SOGGA11 predicts that Al6P5As [P-4m2] (-0.8% uniaxial strain along [001]) has a calculated Eg of 0.99 eV. PET-OMat-S (machine-learned potential) gives CdO [Fm-3m] (-0.8% uniaxial strain along [001]) a strain-induced change in total energy of 0.321 meV/atom and a uniaxial stress (+ tensile, − compressive) of -0.914 GPa.